Simulation summary

Calculations on a surface Si atom (bonded to Cl and 2 Si, and to N of the adsorbate; 1.5 Å below the adsorbate-free surface's top heavy atom) beside reacted NF3 (split into N (on Si) and 3 × F (on Si)) on Si(100)-(2×1) with the dangling bond of every dimer atom saturated by one Cl (coverage 0.85 per nm²) with r2SCAN+rVV10 (remark: other products may be lower) yield a bond length Si-Cl of 2.05 Å, a shortest bond length Si-Si of 2.37 Å, a longest bond length Si-Si of 2.43 Å and a bond length Si-N (to the adsorbate) of 1.67 Å.